{"compound": "Bi2O2BrCl3", "space_group": "No. 8", "method": "r2SCAN+rVV10", "volume [Å³ per atom]": 21.6}
{"compound": "SbIO2F4", "space_group": "P-1", "method": "r2SCAN+D4", "density [g/cm³]": 4.24}